crystal	system	functional	slab LUMO energy relative to vacuum after the reaction step (any gaseous product removed) [eV]
β-Si<sub>3</sub>N<sub>4</sub>(0001) (NH<sub>2</sub>: 6.0/nm², NH: 6.0/nm²)	reaction N-H* + SiHMe3 → N-SiMe3* + H2 (first ligand exchange), simulation cell of area 1.50 nm²	HSE06-D3(BJ)//r2SCAN+rVV10	-0.81